DFT results

Within r2SCAN+rVV10, Mo2Re2S3Te5 [P3m1] (at 0.5 GPa) is found to have a unit-cell edge length a of 3.418 angstrom, a c lattice constant of 26.43 angstrom, a volumetric mass density of 8.061 g/cm³, a nearest-neighbor distance averaged over all atoms of 2.582 angstrom, a shortest Te nearest-neighbour distance of 2.679 angstrom and a longest Te bond length in the first coordination shell of 2.715 angstrom.
Ti2TaC [P63/mmc] (at 5 GPa) was studied in AM05, where its near-Fermi-level density of states (DOS, window half-width ≈ 0.2 eV) equals 0.915 states/eV per atom.
In2S3Sb2Te3 [P2/m] was studied in r2SCAN+D3(BJ), where its near-Fermi-level density of states (DOS, window half-width ≈ 0.2 eV) equals 0.217 states/eV per atom.
Within PBEsol, wolframite-type MgMoO4 is found to have an electron effective mass of 1.80 m_0.